Simulation summary

crystal  case  functional  remark  result
parallel bilayer of CdI2-type ZnCl2 with its upper layer shifted 5/6 of the cell's long diagonal from AbC CaB stacking  sites lettered from the bottom, anions in capitals, AbC AbC is at 1/3  r2SCAN+rVV10  not checked against measurements  energy relative to AbC AbC stacking 29.44 meV per unit cell; interlayer spacing between the facing atomic planes 3.427 Å
parallel bilayer of CdI2-type ZnI2 midway between AbC AbC and AbC BcA stacking  sites lettered from the bottom, anions in capitals  rev-vdW-DF2  not checked against measurements; sensitive to the choice of valence shells  energy relative to AbC AbC stacking 17.37 meV per unit cell; interlayer spacing between the facing atomic planes 3.626 Å
parallel heterobilayer of CdCl₂ on SnSe₂ in the AbC CaB stacking  sites lettered from the bottom, anions in capitals, strained to a common lattice  DFT-LDA  not checked against measurements  energy relative to AbC AbC stacking 52.06 meV per unit cell; interlayer spacing between the facing atomic planes 3.643 Å; electrostatic potential step (vacuum above minus below) 54.1 mV
a parallel bilayer of CdI2-type PbBr2 midway between AbC AbC and AbC BcA stacking  sites lettered from the bottom, anions in capitals  optB86b-vdW  not checked against measurements; sensitive to the choice of valence shells  energy relative to AbC AbC stacking 21.34 meV per unit cell; interlayer spacing between the facing atomic planes 3.131 Å
parallel heterobilayer of MgCl₂ on HfS₂ in the AbC CaB stacking  sites lettered from the bottom, anions in capitals, strained to a common lattice  DFT-LDA  not checked against measurements  energy relative to AbC AbC stacking 46.24 meV per unit cell; interlayer spacing between the facing atomic planes 3.515 Å; electrostatic potential step (vacuum above minus below) 119.3 mV
parallel bilayer of CdI2-type ZnBr2 on SnS2 in AbC CaB stacking  sites lettered from the bottom, anions in capitals, strained to a common lattice  HSE06-D3(BJ) on r2SCAN+rVV10 geometries  not checked against measurements; sensitive to the layer spacing, which this method didn't relax  energy relative to AbC AbC stacking 83.72 meV per unit cell